Compound & Symmetry & System & Functional & Calculated VBM–CBM gap [eV] \\
\hline
TaRh3 & P63/mmc & on the lattice of TaCo3 & hybrid DFT (HSE06) & 0.00 \\